Simulation summary

## Sr2AuZn3 in Fmmm, neutral Sr vacancy (next to 4 Au and 8 Zn), 36-atom cell, from the pure elements
r2SCAN+SOC results
remark: doubtful: it includes the strain energy of another functional's geometry
E_f: 2.97 eV